Calculated properties

| Crystal | Space group | System | Method | Result |
|---|---|---|---|---|
| RuPt$_{2}$AgIr$_{4}$ | R$\bar{3}$m | - | PBEsol | D(E) averaged from about 0.2 eV below to about 0.2 eV above E$_{F}$ 1.252 states/eV per atom; degree of spin polarisation around E$_{F}$ 8.69 %; largest local magnetic moment (spin contribution) 1.145 Bohr magnetons |
| rocksalt zirconium nitride | - | - | LDA (VWN) | D(E) averaged from about 0.2 eV below to about 0.2 eV above E$_{F}$ 0.336 states/eV per atom; Fermi velocity averaged over the Fermi surface 10.11 10⁵ m/s |
| ZrNbSe4 | P2/m | -1.5% uniaxial strain along [001] | HSE06 | D(E) averaged from about 0.2 eV below to about 0.2 eV above E$_{F}$ 0.295 states/eV per atom |
| Heusler TiRu2Ga | Fm-3m | - | GAM | D(E) averaged from about 0.2 eV below to about 0.2 eV above E$_{F}$ 0.952 states/eV per atom; Fermi velocity averaged over the Fermi surface 2.985 10⁵ m/s; Hill-averaged shear modulus G$_{H}$ 109.3 GPa; VRH-averaged elastic modulus E 278.0 GPa; C$_{11}$ 314.8 GPa; C$_{12}$ 147.1 GPa |
| Nb$_{3}$W$_{3}$Mo$_{2}$ | Cmm2 | +2% [100] uniaxial strain | r²SCAN | D(E) averaged from about 0.2 eV below to about 0.2 eV above E$_{F}$ 0.566 states/eV per atom; strain energy 6.533 meV atom⁻¹; uniaxial stress σ (positive in tension) 6.305 GPa |
| MnPtFe$_{6}$ | P$\bar{6}$m2 | - | r²SCAN | D(E) averaged from about 0.2 eV below to about 0.2 eV above E$_{F}$ 0.824 states/eV per atom; degree of spin polarisation around E$_{F}$ -64.93 %; largest local magnetic moment (spin contribution) 3.720 Bohr magnetons |
| Ir$_{2}$HgGa | Fm$\bar{3}$m | - | vdW-DF-cx | D(E) averaged from about 0.2 eV below to about 0.2 eV above E$_{F}$ 0.344 states/eV per atom; Fermi velocity averaged over the Fermi surface 6.870 10⁵ m/s; Hill-averaged shear modulus G$_{H}$ 37.85 GPa; VRH-averaged elastic modulus E 107.4 GPa; C$_{11}$ 263.8 GPa; C$_{12}$ 200.2 GPa |
| Zr$_{3}$Rh$_{2}$PdAlIn$_{2}$ | Amm2 | - | BEEF-vdW | D(E) averaged from about 0.2 eV below to about 0.2 eV above E$_{F}$ 0.545 states/eV per atom |